Computed values

Within r²SCAN+U and HSE06, SrVMoO6 (P1) is found to have an ε_inf of 4.14, an ionic contribution to the dielectric constant of 14.8, a refr. index of 2.03, a linear birefringence of 0.419, a R (below Eg) of 0.116 and an electronic polarizability of 14.9 Å³ per formula unit. RhCu2Ba2F12 (P-1) was studied in HSE06, where its ε_inf equals 4.83, its refr. index equals 2.20, its linear birefringence equals 1.354, its R (below Eg) equals 0.140 and its electronic polarizability equals 30.5 Å³ per formula unit. Measurements on BeBaF4 (phase not stated) find a refractive index of 1.461 (at 589 nm, greatest principal value). barite-type BeBaF4 was studied in HSE06, where its ε_inf equals 2.15, its refr. index equals 1.47, its linear birefringence equals 0.014, its R (below Eg) equals 0.036 and its electronic polarizability equals 5.45 Å³ per formula unit. Within r2SCAN, InAgF4 (Cmmm) (remark: has imaginary modes) is found to have an ε_inf of 2.53, an ionic contribution to the dielectric constant of 3.95, a refr. index of 1.59, a linear birefringence of 0.083, a R (below Eg) of 0.052 and an electronic polarizability of 7.80 Å³ per formula unit.